{"compound": "LiAuCuGa", "space_group": "No. 216", "method": "DFT (PBEsol)", "mean density of states in a window of roughly ±0.2 eV centred on E_F [states/eV per atom]": 0.262, "mean Fermi velocity ⟨v_F⟩ [10⁵ m/s]": 11.62}
{"compound": "HfMo2Cr", "space_group": "No. 10", "method": "DFT (PBEsol)", "mean density of states in a window of roughly ±0.2 eV centred on E_F [states/eV per atom]": 0.847, "mean Fermi velocity ⟨v_F⟩ [10⁵ m/s]": 4.428, "G_Hill [GPa]": 75.21, "Hill Young's modulus E_H [GPa]": 202.2, "ν_H": 0.344, "longitudinal sound velocity v_l (polycrystalline) [km s⁻¹]": 5.292}
{"compound": "Sn5C4Ge", "space_group": "No. 160", "method": "rVV10", "mean density of states in a window of roughly ±0.2 eV centred on E_F [states/eV per atom]": 0.253}
{"compound": "MoSnSe4", "space_group": "No. 187", "method": "DFT (r2SCAN)", "mean density of states in a window of roughly ±0.2 eV centred on E_F [states/eV per atom]": 0.240}
{"compound": "FeCoSi4", "space_group": "No. 166", "system": "ε_biax = +2.4% in the (0001) plane, all other strains zero", "method": "DFT (PBE)", "mean density of states in a window of roughly ±0.2 eV centred on E_F [states/eV per atom]": 0.634, "mean biaxial stress (tension positive) [GPa]": 8.627}
{"compound": "wurtzite manganese mononitride", "method": "DFT (r2SCAN)", "mean density of states in a window of roughly ±0.2 eV centred on E_F [states/eV per atom]": 0.506, "mean Fermi velocity ⟨v_F⟩ [10⁵ m/s]": 4.025, "spin polarisation of the electronic states near the Fermi level [%]": 6.68, "maximum site-projected spin moment [μB]": 2.215, "lab value": "MnN (θ, tetragonally distorted rocksalt, I4/mmm): ordered moment 3.3 μB (for Mn, 298 K, neutron powder diffraction)"}
{"compound": "TiNb", "space_group": "No. 65", "system": "ε_biax = +2% in the (010) plane", "method": "DFT (PBEsol)", "mean density of states in a window of roughly ±0.2 eV centred on E_F [states/eV per atom]": 1.796, "mean Fermi velocity ⟨v_F⟩ [10⁵ m/s]": 3.460, "total energy per atom referenced to zero strain [meV per atom]": 7.192, "mean biaxial stress (tension positive) [GPa]": 3.319}
{"compound": "ZrMoN2", "space_group": "No. 187", "system": "ε_biax = +1% in the (0001) plane, all other strains zero", "method": "DFT (PBE)", "mean density of states in a window of roughly ±0.2 eV centred on E_F [states/eV per atom]": 0.447, "mean Fermi velocity ⟨v_F⟩ [10⁵ m/s]": 4.357, "total energy per atom referenced to zero strain [meV per atom]": 4.570, "mean biaxial stress (tension positive) [GPa]": 5.290}
{"compound": "Ti2ZrMoSi4", "space_group": "No. 6", "method": "DFT-LDA", "mean density of states in a window of roughly ±0.2 eV centred on E_F [states/eV per atom]": 0.577}
{"compound": "Fe3Mn", "space_group": "P4/mmm", "method": "DFT-LDA", "mean density of states in a window of roughly ±0.2 eV centred on E_F [states/eV per atom]": 1.204, "mean Fermi velocity ⟨v_F⟩ [10⁵ m/s]": 2.536, "spin polarisation of the electronic states near the Fermi level [%]": 47.43, "maximum site-projected spin moment [μB]": 2.010}
{"compound": "NbWSi4", "space_group": "No. 38", "system": "ε_biax = -1.2% in the (010) plane", "method": "DFT (PBE)", "mean density of states in a window of roughly ±0.2 eV centred on E_F [states/eV per atom]": 0.580, "mean biaxial stress (tension positive) [GPa]": -3.938}
{"compound": "cubic perovskite barium ruthenium trioxide", "space_group": "No. 221", "method": "AM05", "mean density of states in a window of roughly ±0.2 eV centred on E_F [states/eV per atom]": 0.775, "spin polarisation of the electronic states near the Fermi level [%]": 5.25, "maximum site-projected spin moment [μB]": 0.695}
{"compound": "Ti2CN", "space_group": "R-3m", "system": "+2% biaxial strain in the (0001) plane", "method": "DFT (PBE)", "mean density of states in a window of roughly ±0.2 eV centred on E_F [states/eV per atom]": 0.341, "mean Fermi velocity ⟨v_F⟩ [10⁵ m/s]": 5.727, "total energy per atom referenced to zero strain [meV per atom]": 13.12, "mean biaxial stress (tension positive) [GPa]": 10.88}
{"compound": "SrPbRu2O6", "space_group": "No. 121", "system": "ε_biax = +1% in the (110) plane", "method": "WC", "mean density of states in a window of roughly ±0.2 eV centred on E_F [states/eV per atom]": 0.561, "spin polarisation of the electronic states near the Fermi level [%]": -25.19, "maximum site-projected spin moment [μB]": 1.008}
{"compound": "Y3GaC", "space_group": "No. 221", "method": "revPBE", "remark": "doubtful", "mean density of states in a window of roughly ±0.2 eV centred on E_F [states/eV per atom]": 0.201}
{"compound": "TaWS4", "space_group": "No. 187", "system": "ε_biax = +2% in the (0001) plane, all other strains zero", "method": "DFT (PBE)", "mean density of states in a window of roughly ±0.2 eV centred on E_F [states/eV per atom]": 0.399}
{"compound": "RbWP2F", "space_group": "No. 123", "method": "optB86b-vdW", "mean density of states in a window of roughly ±0.2 eV centred on E_F [states/eV per atom]": 0.561}
{"compound": "In2CuCl3", "space_group": "No. 164", "system": "keeping the Li2CuCl3 lattice", "method": "DFT (PBEsol)", "mean density of states in a window of roughly ±0.2 eV centred on E_F [states/eV per atom]": 0.155}
{"compound": "L10 NiFe", "space_group": "No. 123", "system": "ε_biax = +1% in the (001) plane", "method": "DFT (PBE)", "mean density of states in a window of roughly ±0.2 eV centred on E_F [states/eV per atom]": 0.665, "mean Fermi velocity ⟨v_F⟩ [10⁵ m/s]": 4.499, "spin polarisation of the electronic states near the Fermi level [%]": -50.53, "maximum site-projected spin moment [μB]": 2.830, "total energy per atom referenced to zero strain [meV per atom]": 1.769, "mean biaxial stress (tension positive) [GPa]": 2.685, "lab value": "unstrained Fe0.5Ni0.5 (alloy, Fm-3m): ordered moment 2.6 μB (for Fe, neutron diffraction and magnetometry)"}
{"compound": "NiIr2", "space_group": "Immm", "method": "DFT-LDA", "mean density of states in a window of roughly ±0.2 eV centred on E_F [states/eV per atom]": 1.079, "mean Fermi velocity ⟨v_F⟩ [10⁵ m/s]": 3.784}
{"compound": "HfZr3Si4", "space_group": "No. 47", "system": "keeping the HfTi3Si4 lattice", "method": "DFT (PBEsol)", "mean density of states in a window of roughly ±0.2 eV centred on E_F [states/eV per atom]": 0.385}
{"compound": "Zr2PbO3", "space_group": "No. 187", "method": "PW91", "mean density of states in a window of roughly ±0.2 eV centred on E_F [states/eV per atom]": 0.555}
{"compound": "Mn2NiAuSb2", "space_group": "R3m", "system": "at 6 GPa", "method": "DFT-LDA", "mean density of states in a window of roughly ±0.2 eV centred on E_F [states/eV per atom]": 0.375, "spin polarisation of the electronic states near the Fermi level [%]": -4.27, "maximum site-projected spin moment [μB]": 3.936}
{"compound": "SrSc2PbO6", "space_group": "No. 123", "system": "pressure: 6 GPa", "method": "PW91", "mean density of states in a window of roughly ±0.2 eV centred on E_F [states/eV per atom]": 0.953}
{"compound": "SiNbCN", "space_group": "R3m", "method": "DFT (PBE)", "mean density of states in a window of roughly ±0.2 eV centred on E_F [states/eV per atom]": 0.153, "mean Fermi velocity ⟨v_F⟩ [10⁵ m/s]": 4.785}
{"compound": "Li3Ag3PAs", "space_group": "No. 156", "system": "pressure: 10 GPa", "method": "DFT (PBEsol)", "mean density of states in a window of roughly ±0.2 eV centred on E_F [states/eV per atom]": 0.062}
{"compound": "MoN (molybdenum mononitride)", "space_group": "No. 186", "method": "DFT (PBE)", "mean density of states in a window of roughly ±0.2 eV centred on E_F [states/eV per atom]": 0.750, "mean Fermi velocity ⟨v_F⟩ [10⁵ m/s]": 3.622, "ΔE relative to the NiAs-type structure [meV per atom]": 243.2}
{"compound": "HfTiMo2Si4", "space_group": "No. 25", "method": "DFT (PBE)", "mean density of states in a window of roughly ±0.2 eV centred on E_F [states/eV per atom]": 0.512}
{"compound": "Ti3Mo5", "space_group": "No. 12", "system": "keeping the W3Mo5 lattice", "method": "DFT (PBEsol)", "mean density of states in a window of roughly ±0.2 eV centred on E_F [states/eV per atom]": 1.093}
{"compound": "FeB-type titanium monosilicide", "system": "+2.4% uniaxial strain parallel to [001]", "method": "DFT (PBEsol)", "mean density of states in a window of roughly ±0.2 eV centred on E_F [states/eV per atom]": 0.328, "total energy per atom referenced to zero strain [meV per atom]": 7.127, "longitudinal stress in uniaxial tension (+) or compression (−) [GPa]": 6.560}
{"compound": "CrMoN2", "space_group": "Pmm2", "method": "DFT (PBEsol)", "mean density of states in a window of roughly ±0.2 eV centred on E_F [states/eV per atom]": 0.624}
{"compound": "Sn2Ge5C", "space_group": "R3m", "method": "DFT (r2SCAN)", "mean density of states in a window of roughly ±0.2 eV centred on E_F [states/eV per atom]": 0.072}